DFT results

crystal	symmetry	system	method	surface energy γ [J/m^2]
Pt3In2Sb	Cmcm	(010) surface, 3.5 Å film	PET-MAD-S 1.6 (machine-learned potential)	0.8